Simulation summary

orthorhombic Pt2Ge3(001) deposited on rhombohedral LaCuO2(01-12) by r2SCAN+rVV10 with HSE06 band edges (remark: this method failed a lab check: a barrier's change between two metals on one substrate) -> electron barrier 1.59 eV, hole barrier 2.23 eV
ScRh deposited on SiGe(110) by r2SCAN with HSE06 band edges (remark: this method failed its lab check) -> electron barrier 0.57 eV, hole barrier 0.46 eV